Task: estimate the DFT-r2SCAN result for GeSi<sub>4</sub>C<sub>5</sub> in R3m, rhombohedral.
Answer: frequency of the lowest Γ-point optical mode (negative values denote imaginary frequencies) 138.1 1/cm, lattice thermal conductivity (κ<sub>xx</sub> + κ<sub>yy</sub> + κ<sub>zz</sub>)/3 at 300 K 216.6 W/(m K), phonon thermal conductivity perpendicular to the c-axis at 300 K 268.4 W/(m K) and direction-averaged lattice contribution to the thermal conductivity at 300 K with every element isotopically pure 278.9 W/(m K)

Task: estimate the DFT-HSE06 result for AgZn<sub>2</sub>AlTe<sub>4</sub> in I-42m, tetragonal.
Answer: frequency of the lowest Γ-point optical mode (negative values denote imaginary frequencies) 44.80 1/cm

Task: estimate the PET-MAD-S 1.6 (machine-learned potential) result for Sn3Ge3N8 in R-3m.
Answer: frequency of the lowest Γ-point optical mode (negative values denote imaginary frequencies) 135.0 1/cm, lattice thermal conductivity (κ<sub>xx</sub> + κ<sub>yy</sub> + κ<sub>zz</sub>)/3 at 300 K 28.95 W/(m K), phonon thermal conductivity perpendicular to the c-axis at 300 K 25.48 W/(m K), κ<sub>L</sub>,c(300 K) 35.90 W/(m K) and direction-averaged lattice contribution to the thermal conductivity at 300 K with every element isotopically pure 30.85 W/(m K)

Q: What does DFT-r2SCAN give for Rh4Sn3Pb5 in P-43m (+2.4% uniaxial strain along [110], other dimensions held)?
A: The frequency of the lowest Γ-point optical mode (negative values denote imaginary frequencies) is 40.62 1/cm.

Q: What does SevenNet-0 (machine-learned potential) give for Cu<sub>6</sub>Zn<sub>2</sub>N in P4/mmm, tetragonal?
A: The frequency of the lowest Γ-point optical mode (negative values denote imaginary frequencies) is 39.52 1/cm.

Q: What does DFT-r2SCAN give for RaAuTeF in P4/nmm?
A: The frequency of the lowest Γ-point optical mode (negative values denote imaginary frequencies) is -43.37 1/cm.

Task: estimate the DFT-HSE06 result for PdNiGe in P4/nmm (-0.75% biaxial strain in the (110) plane).
Answer: frequency of the lowest Γ-point optical mode (negative values denote imaginary frequencies) 105.0 1/cm

Q: What does DFT-PBEsol give for ZrSnO4 in P21/c?
A: The frequency of the lowest Γ-point optical mode (negative values denote imaginary frequencies) is 88.46 1/cm.

Q: What does MACE-MPA-0 (machine-learned potential) give for Rb<sub>2</sub>SrCdCl<sub>6</sub> in Fm-3m, cubic?
A: The frequency of the lowest Γ-point optical mode (negative values denote imaginary frequencies) is -43.63 1/cm.

Q: What does DFT-r2SCAN give for Ba<sub>4</sub>SrO<sub>5</sub> in I4/m, tetragonal?
A: The frequency of the lowest Γ-point optical mode (negative values denote imaginary frequencies) is 71.57 1/cm, the average ε<sub>∞</sub> is 3.830, the n<sub>∞</sub> (orientational average) is 1.957 and the n<sub>e</sub> − n<sub>o</sub> is 0.004.

Task: estimate the PET-OMat-S (machine-learned potential) result for Rb<sub>3</sub>K<sub>3</sub>TeS<sub>2</sub>Se<sub>3</sub> in R3, rhombohedral (+0.75% uniaxial strain along [1-100]).
Answer: frequency of the lowest Γ-point optical mode (negative values denote imaginary frequencies) 34.00 1/cm

Q: What does DFT-r2SCAN give for CsNbCl6 in R-3 (at 8 GPa)?
A: The frequency of the lowest Γ-point optical mode (negative values denote imaginary frequencies) is 85.36 1/cm, the average ε<sub>∞</sub> is 4.496, the n<sub>∞</sub> (orientational average) is 2.120 and the n<sub>e</sub> − n<sub>o</sub> is 0.001.